Relaxed structures from a DFT study of O on C's site at the Si core of the basal 90° Shockley partial in SiC (P63mc)

They can include metastable forms and reference structures, such as a clean host or a free molecule. Learned potentials proposed many of the starting structures, and made any amorphous part.

The defect in the dipole's cell (C447OSi448), relaxed in r2SCAN:
896
Lattice="19.5304 -20.1947 -1.4829 17.7455 20.1947 1.5496 0 0 12.3107" pbc="T T T"
C 7.013 -2.979 -0.082
Si 5.335 -2.253 -0.097
C 19.111 -17.966 -0.017
Si 20.907 -17.343 -0.022
C 15.708 -15.395 0
C 20.988 -15.448 -0.002
Si 17.475 -14.785 0.004
Si 22.78 -14.826 0.003
C 17.506 -12.896 0.02
C 22.817 -12.92 0.027
Si 15.738 -12.275 0.021
Si 21.044 -12.284 0.025
Si 26.39 -12.315 0.05
C 10.429 -10.416 0.022
C 15.737 -10.395 0.035
C 21.053 -10.389 0.041
Si 13.963 -9.779 0.034
Si 19.273 -9.757 0.042
C 8.648 -7.951 0.004
Si 10.421 -7.357 0.037
Si 6.936 -4.852 -0.031
C 33.716 -2.797 0.029
Si 31.934 -2.136 0.047
C 26.399 -10.398 0.055
Si 24.62 -9.748 0.051
C 13.941 -7.9 0.051
C 19.251 -7.861 0.058
C 24.616 -7.83 0.063
C 29.973 -7.828 0.064
Si 15.696 -7.258 0.059
Si 21.023 -7.229 0.062
Si 26.4 -7.177 0.069
C 10.413 -5.508 0.061
C 15.645 -5.374 0.081
C 20.969 -5.336 0.079
C 26.383 -5.253 0.08
C 31.807 -5.314 0.054
Si 12.139 -4.819 0.082
Si 17.392 -4.726 0.083
Si 22.738 -4.691 0.084
Si 28.18 -4.565 0.074
C 12.085 -2.934 0.129
C 17.278 -2.833 0.103
C 22.622 -2.795 0.103
C 28.168 -2.575 0.082
Si 15.482 -2.218 0.117
Si 20.792 -2.184 0.101
Si 26.21 -2.072 0.101
C 15.256 -0.333 0.143
C 20.573 -0.3 0.115
C 25.73 -0.211 0.14
Si 18.766 0.325 0.114
Si 23.976 0.378 0.108
Si 10.321 -2.408 0.156
Si 13.428 0.279 0.193
C 9.898 -0.574 0.453
C 8.311 -0.558 1.104
O 28.122 0.25 1.165
Si 7.891 -2.391 1.444
C 2.934 -0.317 1.425
Si 4.761 0.293 1.374
C 4.941 2.184 1.437
Si 6.78 2.768 1.443
Si 18.259 -17.326 1.527
C 23.66 -15.47 1.538
C 18.337 -15.434 1.539
Si 14.832 -14.778 1.54
Si 20.117 -14.808 1.542
Si 7.767 -7.35 1.538
C 7.78 -5.494 1.522
C 4.439 -2.875 1.454
Si 2.715 -2.212 1.462
C 34.892 -0.288 1.523
Si 36.692 0.337 1.521
C 31.64 2.365 1.521
Si 33.395 2.923 1.536
Si 28.174 2.98 1.523
C 6.822 4.676 1.498
C 28.179 4.842 1.539
Si 29.945 5.444 1.547
C 15.8 12.311 1.542
C 21.1 12.285 1.538
Si 17.584 12.934 1.536
Si 22.872 12.888 1.537
Si 12.24 12.977 1.545
C 17.644 14.827 1.519
C 22.909 14.765 1.515
Si 14.091 15.494 1.527
Si 19.435 15.454 1.51
C 19.555 17.351 1.481
Si 17.81 17.998 1.489
C 14.855 -12.894 1.556
C 20.155 -12.909 1.561
C 25.49 -12.946 1.581
Si 13.09 -12.274 1.555
Si 18.387 -12.277 1.562
Si 23.714 -12.295 1.571
C 13.088 -10.407 1.568
C 18.39 -10.39 1.578
C 23.725 -10.39 1.585
Si 11.314 -9.807 1.564
Si 16.614 -9.763 1.578
Si 21.943 -9.754 1.584
Si 27.292 -9.75 1.598
C 11.302 -7.945 1.575
C 16.589 -7.874 1.595
C 21.928 -7.849 1.599
C 27.295 -7.825 1.605
Si 13.054 -7.298 1.591
Si 18.352 -7.241 1.6
Si 23.707 -7.21 1.604
Si 29.08 -7.177 1.603
C 13.019 -5.424 1.617
C 18.295 -5.354 1.618
C 23.665 -5.309 1.619
C 29.09 -5.249 1.606
Si 9.543 -4.917 1.602
Si 14.752 -4.752 1.624
Si 20.054 -4.713 1.621
Si 30.919 -4.658 1.597
Si 25.448 -4.649 1.625
C 19.935 -2.819 1.638
C 30.991 -2.752 1.595
Si 18.125 -2.201 1.642
Si 23.492 -2.157 1.645
Si 34.671 -2.182 1.555
Si 31.462 0.513 1.604
Si 26.508 0.56 1.607
C 10.511 2.085 1.649
C 15.937 2.202 1.642
C 21.246 2.232 1.624
C 26.413 2.392 1.581
Si 12.304 2.769 1.645
Si 17.699 2.839 1.627
Si 22.98 2.883 1.614
C 12.237 4.672 1.603
C 17.614 4.727 1.601
C 22.919 4.765 1.591
Si 8.628 5.287 1.564
Si 14.02 5.332 1.6
Si 19.378 5.367 1.594
Si 24.661 5.439 1.581
C 8.637 7.218 1.559
C 13.992 7.239 1.578
C 19.339 7.26 1.575
C 24.641 7.306 1.569
C 29.952 7.316 1.562
Si 12.204 7.864 1.573
Si 17.558 7.881 1.575
Si 22.868 7.898 1.57
Si 28.18 7.92 1.562
C 12.207 9.777 1.558
C 17.55 9.772 1.559
C 22.856 9.769 1.559
Si 10.43 10.437 1.551
Si 15.776 10.409 1.557
Si 21.088 10.399 1.555
Si 26.398 10.381 1.562
C 9.558 -3.087 1.666
C 14.652 -2.859 1.654
C 25.359 -2.74 1.651
Si 12.868 -2.26 1.677
Si 29.159 -2.076 1.72
C 17.92 -0.315 1.655
C 23.229 -0.274 1.678
Si 16.106 0.31 1.673
Si 21.419 0.341 1.658
C 12.578 -0.377 1.759
Si 10.706 0.185 1.891
Si 29.383 0.254 2.594
Si 7.493 0.207 2.752
C 5.621 -0.359 2.884
Si 6.935 -4.852 3.047
C 7.012 -2.979 2.996
Si 5.334 -2.253 2.981
Si 2.078 0.322 2.974
C 7.687 2.105 2.972
C 2.246 2.215 2.995
C 29.01 2.248 2.997
Si 4.059 2.827 2.985
Si 5.932 5.332 3.039
Si 22.071 15.423 3.046
C 16.897 17.365 3.033
C 19.114 -17.967 3.064
Si 20.909 -17.343 3.057
C 15.693 -15.423 3.075
C 20.989 -15.449 3.077
Si 17.466 -14.799 3.079
Si 22.78 -14.826 3.081
C 17.501 -12.905 3.096
C 22.817 -12.921 3.105
Si 15.737 -12.276 3.097
Si 21.044 -12.285 3.104
Si 26.39 -12.316 3.128
C 10.429 -10.418 3.098
C 15.737 -10.396 3.112
C 21.053 -10.389 3.12
C 26.399 -10.399 3.134
Si 13.963 -9.78 3.111
Si 19.274 -9.758 3.12
Si 24.618 -9.752 3.129
C 8.649 -7.951 3.082
C 13.941 -7.901 3.128
C 19.251 -7.861 3.136
C 24.61 -7.839 3.141
C 29.975 -7.834 3.142
Si 10.421 -7.357 3.114
Si 15.696 -7.258 3.136
Si 21.023 -7.23 3.14
Si 26.393 -7.192 3.146
C 10.413 -5.508 3.139
C 31.818 -5.326 3.128
C 33.752 -2.818 3.103
Si 31.99 -2.148 3.103
C 32.333 -0.265 3.07
Si 34.086 0.352 3.074
C 34.226 2.248 3.072
Si 9.545 2.692 3.141
Si 30.753 2.931 3.058
Si 25.578 2.972 3.14
C 9.529 4.626 3.12
C 14.935 4.71 3.143
C 20.275 4.739 3.135
C 25.548 4.831 3.114
C 30.805 4.81 3.085
Si 11.321 5.296 3.133
Si 16.708 5.355 3.136
Si 22.029 5.385 3.128
Si 27.307 5.455 3.083
C 11.311 7.219 3.113
C 16.671 7.253 3.116
C 21.995 7.27 3.111
C 27.297 7.319 3.096
Si 9.531 7.864 3.099
Si 14.884 7.873 3.114
Si 20.219 7.886 3.111
Si 25.522 7.912 3.104
C 9.537 9.785 3.09
C 14.883 9.772 3.098
C 20.207 9.769 3.097
C 25.512 9.773 3.101
Si 13.105 10.416 3.094
Si 18.438 10.406 3.094
Si 23.739 10.387 3.095
C 13.127 12.327 3.082
C 18.458 12.301 3.078
C 23.74 12.26 3.08
Si 14.919 12.946 3.078
Si 20.234 12.92 3.073
C 14.976 14.843 3.062
C 20.29 14.809 3.053
Si 16.778 15.467 3.055
C 15.644 -5.375 3.159
C 20.969 -5.338 3.156
C 26.372 -5.283 3.157
Si 12.139 -4.819 3.16
Si 17.392 -4.727 3.161
Si 22.738 -4.693 3.161
Si 28.171 -4.63 3.162
C 12.084 -2.934 3.207
C 17.277 -2.835 3.18
C 22.624 -2.798 3.179
C 28.14 -2.727 3.196
Si 10.321 -2.408 3.234
Si 15.481 -2.219 3.194
Si 20.795 -2.188 3.177
Si 26.271 -2.105 3.191
C 15.254 -0.334 3.22
C 20.582 -0.304 3.19
C 26.039 -0.202 3.231
Si 18.771 0.324 3.19
Si 24.107 0.383 3.203
C 13.245 2.171 3.196
C 18.605 2.216 3.168
C 23.876 2.264 3.153
Si 15.018 2.819 3.176
Si 20.356 2.854 3.159
Si 13.427 0.279 3.271
C 9.898 -0.574 3.53
C 8.31 -0.558 4.182
C 29.723 -0.255 4.422
C 4.439 -2.875 4.532
Si 7.891 -2.391 4.522
Si 2.715 -2.213 4.54
C 2.934 -0.317 4.505
Si 4.761 0.293 4.452
C 4.941 2.184 4.516
Si 6.78 2.768 4.521
C 18.013 19.894 4.543
Si 18.25 -17.331 4.603
C 23.66 -15.471 4.616
C 18.331 -15.439 4.616
Si 14.835 -14.777 4.615
Si 20.113 -14.811 4.619
C 14.858 -12.894 4.633
C 20.153 -12.911 4.638
Si 13.092 -12.274 4.631
Si 18.384 -12.281 4.639
C 13.088 -10.407 4.645
Si 11.314 -9.807 4.64
Si 7.767 -7.35 4.615
C 7.78 -5.494 4.6
Si 34.682 -2.185 4.634
Si 29.234 -2.092 4.639
C 34.913 -0.291 4.617
Si 36.702 0.335 4.61
Si 31.471 0.37 4.576
C 31.596 2.269 4.594
Si 33.368 2.883 4.608
Si 28.19 2.962 4.554
C 6.822 4.676 4.576
C 28.189 4.834 4.6
Si 8.628 5.286 4.642
Si 29.948 5.445 4.622
C 8.637 7.218 4.637
C 24.643 7.3 4.643
C 29.953 7.316 4.641
Si 22.869 7.896 4.646
Si 28.181 7.918 4.636
C 12.208 9.775 4.635
C 17.55 9.772 4.636
C 22.857 9.768 4.636
Si 10.431 10.434 4.629
Si 15.776 10.408 4.634
Si 21.089 10.399 4.632
Si 26.399 10.381 4.639
C 15.8 12.31 4.619
C 21.1 12.285 4.615
Si 17.584 12.933 4.614
Si 22.872 12.888 4.614
Si 12.243 12.969 4.621
C 17.645 14.825 4.596
C 22.909 14.764 4.593
Si 14.104 15.482 4.603
Si 19.436 15.453 4.588
C 19.557 17.35 4.558
Si 17.814 17.997 4.566
C 25.49 -12.946 4.659
Si 23.714 -12.296 4.65
C 18.389 -10.392 4.655
C 23.725 -10.391 4.665
Si 16.614 -9.764 4.655
Si 21.943 -9.754 4.663
Si 27.292 -9.752 4.677
C 11.302 -7.945 4.653
C 16.588 -7.874 4.672
C 21.928 -7.85 4.677
C 27.296 -7.827 4.683
Si 13.054 -7.298 4.668
Si 18.352 -7.242 4.677
Si 23.707 -7.211 4.682
Si 29.085 -7.188 4.686
C 13.019 -5.424 4.695
C 18.295 -5.354 4.696
C 23.666 -5.31 4.696
C 29.104 -5.269 4.689
Si 9.543 -4.917 4.679
Si 14.752 -4.752 4.702
Si 20.053 -4.714 4.698
Si 30.937 -4.68 4.669
Si 25.448 -4.649 4.699
C 9.558 -3.087 4.744
C 14.651 -2.859 4.731
C 19.934 -2.821 4.713
C 31.024 -2.788 4.651
C 25.359 -2.739 4.72
Si 18.125 -2.202 4.718
Si 23.501 -2.161 4.716
C 17.919 -0.317 4.728
C 23.276 -0.278 4.73
Si 16.105 0.309 4.748
Si 21.442 0.341 4.717
C 10.51 2.085 4.727
C 15.937 2.202 4.718
C 21.255 2.23 4.697
C 26.436 2.384 4.679
Si 12.304 2.769 4.723
Si 17.699 2.839 4.703
Si 22.992 2.877 4.692
C 12.237 4.672 4.681
C 17.613 4.727 4.678
C 22.923 4.761 4.666
Si 14.02 5.332 4.677
Si 19.377 5.367 4.67
Si 24.666 5.431 4.653
C 13.993 7.239 4.656
C 19.338 7.26 4.652
Si 12.205 7.863 4.65
Si 17.558 7.881 4.652
Si 12.867 -2.26 4.755
C 12.577 -0.378 4.837
Si 26.698 0.548 4.887
Si 10.705 0.185 4.969
Si 7.493 0.207 5.83
Si 28.875 0.539 5.858
C 5.621 -0.359 5.963
C 7.687 2.105 6.05
C 19.106 -17.968 6.14
Si 20.904 -17.345 6.134
Si 6.935 -4.852 6.125
C 7.012 -2.979 6.074
Si 5.334 -2.253 6.059
C 32.27 -0.271 6.131
Si 2.079 0.322 6.056
Si 34.057 0.348 6.146
C 2.246 2.214 6.074
C 34.212 2.24 6.15
C 29.021 2.386 6.107
Si 4.059 2.827 6.064
Si 30.775 2.94 6.134
Si 5.932 5.332 6.117
Si 27.308 5.45 6.149
C 14.979 14.838 6.144
C 20.29 14.809 6.131
Si 22.071 15.423 6.124
Si 16.781 15.465 6.134
C 16.905 17.361 6.113
C 20.986 -15.45 6.154
C 15.69 -15.424 6.153
Si 17.464 -14.8 6.157
Si 22.778 -14.827 6.159
C 17.5 -12.907 6.175
C 22.816 -12.921 6.183
Si 15.737 -12.276 6.174
Si 21.043 -12.286 6.181
Si 26.39 -12.316 6.206
C 10.429 -10.417 6.174
C 15.737 -10.396 6.19
C 21.053 -10.39 6.197
C 26.399 -10.399 6.212
Si 13.963 -9.779 6.188
Si 19.273 -9.759 6.198
Si 24.62 -9.749 6.207
C 8.648 -7.951 6.159
C 13.941 -7.9 6.205
C 19.251 -7.862 6.214
C 24.616 -7.832 6.218
C 29.977 -7.836 6.225
Si 10.421 -7.357 6.191
Si 15.696 -7.258 6.214
Si 21.022 -7.23 6.218
Si 26.4 -7.181 6.222
C 10.413 -5.508 6.216
C 15.644 -5.375 6.236
C 20.968 -5.338 6.233
C 26.385 -5.258 6.233
C 31.819 -5.327 6.213
Si 12.139 -4.819 6.238
Si 17.392 -4.727 6.238
Si 22.738 -4.693 6.236
Si 28.186 -4.588 6.214
C 22.623 -2.797 6.249
C 33.747 -2.816 6.179
C 28.18 -2.616 6.202
Si 20.795 -2.187 6.249
Si 31.98 -2.158 6.176
C 18.604 2.216 6.242
C 23.87 2.261 6.234
Si 9.546 2.692 6.218
Si 20.355 2.853 6.231
Si 25.575 2.969 6.213
C 9.529 4.626 6.198
C 14.935 4.71 6.221
C 20.274 4.739 6.21
C 25.547 4.83 6.19
C 30.816 4.815 6.157
Si 11.321 5.296 6.211
Si 16.708 5.355 6.213
Si 22.028 5.385 6.201
C 11.312 7.219 6.191
C 16.671 7.253 6.194
C 21.994 7.27 6.186
C 27.297 7.316 6.168
Si 9.532 7.863 6.177
Si 14.885 7.873 6.192
Si 20.218 7.886 6.188
Si 25.522 7.912 6.178
C 9.538 9.785 6.169
C 14.883 9.772 6.176
C 20.207 9.769 6.174
C 25.513 9.773 6.177
Si 13.106 10.414 6.173
Si 18.438 10.405 6.172
Si 23.739 10.387 6.172
C 13.128 12.325 6.163
C 18.457 12.301 6.156
C 23.74 12.26 6.157
Si 14.921 12.943 6.157
Si 20.234 12.92 6.151
C 12.084 -2.934 6.285
C 17.277 -2.835 6.256
Si 10.321 -2.408 6.311
Si 15.481 -2.219 6.271
Si 26.238 -2.079 6.266
C 15.254 -0.334 6.297
C 20.586 -0.303 6.25
Si 13.427 0.279 6.348
Si 18.773 0.324 6.258
Si 24.067 0.372 6.298
C 13.245 2.171 6.273
Si 15.018 2.818 6.253
C 25.867 -0.218 6.374
C 9.898 -0.574 6.608
C 8.311 -0.559 7.26
C 29.617 -0.196 7.492
Si 4.761 0.293 7.532
C 4.438 -2.875 7.611
Si 7.891 -2.391 7.599
Si 2.715 -2.213 7.62
C 2.934 -0.317 7.586
Si 31.411 0.384 7.632
C 4.941 2.184 7.594
Si 6.78 2.768 7.599
C 19.558 17.35 7.638
Si 17.815 17.996 7.647
C 18.017 19.893 7.631
Si 18.245 -17.332 7.68
C 23.659 -15.471 7.693
C 18.329 -15.44 7.694
Si 14.833 -14.777 7.694
Si 20.112 -14.811 7.696
C 14.857 -12.893 7.71
C 20.152 -12.912 7.716
C 25.489 -12.946 7.737
Si 13.092 -12.27 7.708
Si 18.384 -12.281 7.717
Si 23.714 -12.295 7.727
C 13.088 -10.405 7.723
C 18.389 -10.392 7.732
C 23.726 -10.389 7.741
Si 11.313 -9.808 7.718
Si 16.614 -9.763 7.733
Si 21.943 -9.754 7.74
C 11.302 -7.946 7.73
C 16.588 -7.874 7.75
Si 7.767 -7.35 7.692
Si 13.054 -7.298 7.746
C 7.78 -5.494 7.678
Si 30.926 -4.663 7.746
C 31.001 -2.761 7.726
Si 34.671 -2.185 7.713
Si 29.211 -2.055 7.698
C 34.884 -0.29 7.694
Si 36.686 0.334 7.687
C 31.587 2.274 7.675
Si 33.362 2.882 7.688
Si 28.17 3.013 7.659
C 6.822 4.676 7.654
C 22.917 4.766 7.74
C 28.18 4.863 7.687
Si 8.628 5.286 7.72
Si 19.377 5.367 7.746
Si 24.659 5.442 7.722
Si 29.95 5.448 7.697
C 8.637 7.218 7.715
C 13.993 7.239 7.734
C 19.339 7.26 7.729
C 24.64 7.308 7.717
C 29.954 7.318 7.717
Si 12.205 7.863 7.728
Si 17.558 7.881 7.73
Si 22.867 7.899 7.722
Si 28.18 7.92 7.71
C 12.209 9.775 7.714
C 17.551 9.772 7.714
C 22.855 9.77 7.713
Si 10.432 10.433 7.71
Si 15.776 10.408 7.713
Si 21.088 10.4 7.71
Si 26.398 10.381 7.716
C 15.8 12.309 7.699
C 21.099 12.286 7.693
Si 17.584 12.933 7.693
Si 22.871 12.889 7.692
Si 12.245 12.968 7.703
C 17.646 14.825 7.676
C 22.909 14.765 7.671
Si 14.104 15.482 7.681
Si 19.436 15.453 7.666
Si 27.292 -9.748 7.754
C 21.928 -7.849 7.754
C 27.296 -7.82 7.76
Si 18.352 -7.241 7.755
Si 23.707 -7.209 7.759
Si 29.081 -7.174 7.76
C 13.019 -5.424 7.772
C 18.295 -5.353 7.773
C 23.665 -5.309 7.772
C 29.094 -5.239 7.758
Si 9.543 -4.918 7.757
Si 14.752 -4.752 7.78
Si 20.054 -4.713 7.775
Si 25.446 -4.647 7.777
C 9.559 -3.087 7.822
C 14.652 -2.859 7.809
C 19.934 -2.819 7.787
C 25.35 -2.746 7.797
Si 12.868 -2.26 7.833
Si 18.125 -2.2 7.794
Si 23.484 -2.157 7.792
C 17.92 -0.315 7.801
C 23.203 -0.279 7.808
Si 16.106 0.31 7.823
Si 21.409 0.341 7.794
C 10.511 2.085 7.804
C 15.937 2.202 7.795
C 21.242 2.232 7.772
C 26.427 2.392 7.759
Si 12.304 2.769 7.8
Si 17.698 2.839 7.779
Si 22.977 2.882 7.761
C 12.238 4.672 7.759
C 17.614 4.727 7.755
Si 14.021 5.331 7.755
C 12.578 -0.377 7.915
Si 10.706 0.185 8.047
Si 26.61 0.546 7.975
Si 7.494 0.207 8.908
C 5.623 -0.36 9.04
Si 28.805 0.542 8.99
Si 5.335 -2.253 9.136
Si 2.072 0.322 9.134
C 7.687 2.105 9.128
Si 4.058 2.826 9.141
C 19.104 -17.967 9.216
Si 20.903 -17.345 9.211
C 15.689 -15.422 9.232
C 20.986 -15.45 9.231
Si 17.465 -14.799 9.236
Si 22.778 -14.826 9.236
C 8.648 -7.951 9.237
Si 6.936 -4.852 9.202
C 7.013 -2.979 9.152
C 32.211 -0.259 9.207
Si 34.021 0.352 9.222
C 2.243 2.214 9.151
C 34.204 2.241 9.228
C 29 2.392 9.195
Si 30.765 2.941 9.216
C 30.81 4.815 9.236
Si 5.932 5.332 9.195
Si 27.295 5.477 9.227
C 27.293 7.334 9.246
C 9.537 9.786 9.247
Si 23.737 10.389 9.25
C 13.128 12.326 9.243
C 18.457 12.301 9.234
C 23.739 12.261 9.235
Si 14.921 12.945 9.237
Si 20.234 12.921 9.229
C 14.978 14.841 9.224
C 20.29 14.809 9.21
Si 22.071 15.423 9.202
Si 16.779 15.467 9.213
C 16.897 17.364 9.192
C 17.5 -12.905 9.253
C 22.816 -12.921 9.26
Si 15.737 -12.274 9.252
Si 21.043 -12.285 9.258
Si 26.39 -12.315 9.283
C 10.428 -10.415 9.254
C 15.736 -10.395 9.268
C 21.053 -10.389 9.274
C 26.4 -10.396 9.289
Si 13.963 -9.779 9.267
Si 19.273 -9.758 9.274
Si 24.62 -9.747 9.284
C 13.941 -7.9 9.283
C 19.251 -7.861 9.291
C 24.616 -7.83 9.296
C 29.973 -7.825 9.3
Si 10.421 -7.357 9.269
Si 15.696 -7.258 9.292
Si 21.022 -7.229 9.295
Si 26.4 -7.178 9.301
C 10.413 -5.508 9.294
C 15.645 -5.374 9.314
C 20.968 -5.337 9.311
C 26.382 -5.256 9.311
C 31.811 -5.315 9.288
Si 12.139 -4.819 9.315
Si 17.392 -4.726 9.316
Si 22.737 -4.693 9.315
Si 28.178 -4.574 9.293
C 17.279 -2.833 9.335
C 22.617 -2.798 9.329
C 33.73 -2.808 9.257
C 28.163 -2.593 9.279
Si 15.482 -2.218 9.349
Si 20.789 -2.185 9.328
Si 26.213 -2.077 9.342
Si 31.958 -2.149 9.258
C 20.561 -0.301 9.331
Si 18.761 0.324 9.337
C 18.599 2.217 9.32
C 23.847 2.268 9.304
Si 9.546 2.692 9.296
Si 15.019 2.818 9.331
Si 20.349 2.855 9.309
Si 25.542 2.999 9.277
C 9.529 4.626 9.276
C 14.936 4.71 9.299
C 20.273 4.741 9.288
C 25.535 4.853 9.259
Si 11.321 5.296 9.289
Si 16.709 5.354 9.291
Si 22.027 5.388 9.278
C 11.312 7.219 9.269
C 16.672 7.253 9.272
C 21.995 7.272 9.264
Si 9.531 7.864 9.255
Si 14.885 7.873 9.27
Si 20.218 7.887 9.266
Si 25.517 7.918 9.255
C 14.883 9.772 9.255
C 20.207 9.77 9.252
C 25.51 9.777 9.255
Si 13.106 10.415 9.252
Si 18.437 10.406 9.25
C 12.085 -2.934 9.362
Si 10.321 -2.408 9.389
C 15.257 -0.333 9.375
C 25.768 -0.223 9.426
Si 13.428 0.279 9.426
Si 23.995 0.375 9.357
C 13.246 2.171 9.351
C 9.899 -0.574 9.686
C 8.312 -0.559 10.337
C 29.599 -0.202 10.638
Si 4.761 0.293 10.607
C 4.438 -2.875 10.688
Si 7.892 -2.391 10.677
Si 2.715 -2.212 10.696
C 2.934 -0.317 10.659
Si 31.388 0.394 10.744
C 4.941 2.184 10.671
Si 6.78 2.768 10.676
Si 28.14 3.061 10.723
C 6.822 4.676 10.731
C 22.909 14.765 10.749
Si 19.435 15.454 10.745
C 19.553 17.352 10.717
Si 17.808 17.998 10.725
C 18.003 19.893 10.708
Si 18.25 -17.329 10.757
C 23.66 -15.471 10.771
C 18.332 -15.436 10.772
Si 14.836 -14.77 10.773
Si 20.114 -14.81 10.773
C 14.857 -12.889 10.788
C 20.154 -12.91 10.793
C 25.489 -12.945 10.814
Si 13.091 -12.271 10.788
Si 18.386 -12.277 10.794
Si 23.714 -12.294 10.804
C 13.087 -10.405 10.802
C 18.39 -10.39 10.809
C 23.726 -10.388 10.819
Si 11.313 -9.807 10.797
Si 16.614 -9.763 10.81
Si 21.943 -9.753 10.817
Si 27.292 -9.747 10.832
C 11.302 -7.945 10.809
C 16.588 -7.873 10.828
C 21.928 -7.849 10.832
C 27.296 -7.817 10.838
Si 7.767 -7.35 10.771
Si 13.054 -7.298 10.824
Si 18.352 -7.241 10.832
Si 23.707 -7.209 10.837
Si 29.079 -7.167 10.838
C 7.78 -5.494 10.755
C 29.089 -5.228 10.837
Si 9.543 -4.918 10.835
Si 30.921 -4.655 10.826
C 30.987 -2.752 10.812
Si 34.656 -2.181 10.794
Si 29.191 -2.059 10.809
C 34.851 -0.285 10.774
Si 36.672 0.337 10.764
C 31.586 2.277 10.754
C 26.384 2.449 10.815
Si 22.969 2.888 10.84
Si 33.362 2.885 10.767
C 12.238 4.672 10.836
C 17.614 4.727 10.834
C 22.916 4.769 10.82
C 28.171 4.893 10.761
Si 8.628 5.287 10.797
Si 14.021 5.332 10.833
Si 19.378 5.368 10.826
Si 24.658 5.444 10.806
Si 29.949 5.459 10.775
C 8.637 7.218 10.793
C 13.992 7.24 10.812
C 19.339 7.26 10.808
C 24.641 7.309 10.799
C 29.954 7.325 10.793
Si 12.204 7.864 10.806
Si 17.558 7.881 10.808
Si 22.867 7.899 10.802
Si 28.179 7.922 10.792
C 12.207 9.778 10.792
C 17.55 9.772 10.792
C 22.855 9.77 10.791
Si 10.43 10.438 10.786
Si 15.776 10.409 10.791
Si 21.088 10.4 10.788
Si 26.397 10.381 10.795
C 15.8 12.312 10.777
C 21.1 12.286 10.771
Si 17.584 12.934 10.771
Si 22.872 12.889 10.77
Si 12.242 12.976 10.779
C 17.644 14.827 10.755
Si 14.097 15.488 10.759
C 13.02 -5.424 10.85
C 18.295 -5.353 10.851
C 23.664 -5.309 10.851
Si 14.753 -4.752 10.857
Si 20.054 -4.712 10.854
Si 25.445 -4.647 10.856
C 9.559 -3.087 10.899
C 14.653 -2.859 10.887
C 19.935 -2.817 10.869
C 25.343 -2.747 10.875
Si 12.868 -2.26 10.91
Si 18.126 -2.199 10.875
Si 23.474 -2.154 10.871
C 17.92 -0.314 10.885
C 23.167 -0.277 10.885
Si 16.106 0.31 10.905
Si 21.388 0.341 10.874
Si 26.487 0.59 10.942
C 10.511 2.085 10.882
C 15.937 2.203 10.874
C 21.235 2.234 10.851
Si 12.304 2.769 10.878
Si 17.698 2.839 10.859
C 12.579 -0.377 10.992
Si 10.706 0.185 11.125
Si 28.582 0.679 11.862
Si 7.494 0.207 11.985
C 5.622 -0.359 12.117
Si 2.075 0.323 12.206
C 7.687 2.105 12.205
C 2.244 2.214 12.227
C 29.003 2.422 12.238
Si 4.059 2.827 12.218
C 32.16 -0.241 12.328
Si 34.008 0.36 12.318
C 34.21 2.248 12.307
Si 30.776 2.955 12.289
C 30.811 4.825 12.311
C 25.536 4.85 12.349
Si 5.932 5.332 12.272
Si 27.299 5.465 12.323
C 11.311 7.22 12.346
C 16.671 7.253 12.35
C 21.995 7.271 12.344
C 27.295 7.325 12.332
Si 9.531 7.865 12.332
Si 14.884 7.874 12.348
Si 20.219 7.886 12.344
Si 25.52 7.914 12.338
C 9.537 9.787 12.323
C 14.882 9.773 12.332
C 20.207 9.77 12.33
C 25.511 9.774 12.334
Si 13.105 10.418 12.329
Si 18.438 10.406 12.328
Si 23.738 10.388 12.328
C 13.126 12.33 12.319
C 18.458 12.301 12.311
C 23.74 12.26 12.313
Si 14.919 12.948 12.314
Si 20.234 12.921 12.307
C 14.972 14.847 12.301
C 20.29 14.809 12.286
Si 22.071 15.423 12.28
Si 16.775 15.47 12.291
C 16.887 17.369 12.27
C 13.245 2.171 12.429
C 18.602 2.217 12.402
C 23.843 2.271 12.382
Si 9.546 2.692 12.374
Si 15.019 2.819 12.41
Si 20.351 2.854 12.391
Si 25.542 3 12.362
C 9.529 4.626 12.353
C 14.936 4.71 12.377
C 20.274 4.74 12.368
Si 11.321 5.296 12.366
Si 16.709 5.355 12.37
Si 22.028 5.387 12.36
C 18.009 19.894 13.775
